Computed values

Formula, System, Method, Remark, Minimum silicon–silicon separation across the vacancy in the 0 charge state [Å], "Maximum on-site spin moment from Hirshfeld partitioning, on Si, charge state 0 [μB]"
V_N near the Si₄O₅N₂/Si(001) interface, "3.0 Å from interface 2 in a-Si₄O₅N₂, coordinated by 3 Si", DFT-HSE06, one site in one model; the defect moves or rebonds away from this site; its rebonding leaves an atom further out short of a bond, 2.96, 0.51